{"compound": "scandium sesquitelluride (Sc2Te3)", "space_group": "R-3c", "method": "PET-OMat-S+D3(BJ) (machine-learned potential)", "energy of formation [eV/atom]": -1.19}
{"compound": "TiCuAl", "space_group": "Amm2", "system": "Li(Cu) center (site 2 of 3), 1 out of 12", "method": "r²SCAN+rVV10", "density of states within about 0.4 eV of the Fermi level [states/eV per atom]": 0.514, "spin polarisation near the Fermi level [%]": -1.61, "net spin moment of the cell [μB]": 15.88, "largest spin moment on one atom [μB]": 1.199}
{"compound": "Ca4SnGeTe6", "space_group": "C2/m", "method": "vdW-DF2", "volume [Å³/atom]": 34.7}
{"compound": "PtInF6", "space_group": "C2/m", "system": "2D form, layer number N = 1", "method": "rVV10", "cleavage energy [J/m2]": 0.29}
{"compound": "K2CdN12", "space_group": "C2/m", "system": "neutral Cd(i) center, 45-atom supercell", "method": "LDA", "calculated widest gap near the Fermi level [eV]": 2.660, "calculated gap between filled and empty levels [eV]": 2.660}
{"compound": "HfFe4Ni", "space_group": "F-43m", "method": "rVV10", "net moment [μB/atom]": 1.28}
{"compound": "yttrium hypocarbide (Y2C)", "system": "(10-11) surface slab, slab thickness of about 9 Å", "method": "PBEsol", "lattice constant a [Å]": 3.557, "lattice constant b [Å]": 12.32, "mean distance to the nearest neighbour [Å]": 2.371, "height between the outermost atoms [Å]": 7.487}
{"compound": "Sc2Cu2Sn", "space_group": "Cmmm", "system": "(110) facet, 11.8 Å thick layer", "method": "r²SCAN+SOC", "calculated band gap [eV]": 0.00}
{"compound": "Na2ReI6", "space_group": "P-31m", "method": "rVV10", "remark": "not the ground state", "energy of formation [eV/atom]": -0.85}
{"compound": "La2Cu2O5", "space_group": "Pbam", "system": "(010) facet, 5.2 Å thick layer", "method": "LDA", "density of states within about 0.2 eV of the Fermi level [states/eV per atom]": 0.323}
{"compound": "Sc5Ir4Ga", "space_group": "P4/mmm", "method": "HISS", "calculated gap between filled and empty levels [eV]": 0.000}
{"compound": "Pt2PdSe6", "space_group": "P-31m", "system": "2D form, 2 ML", "method": "MS0", "calculated smallest direct gap [eV]": 0.472}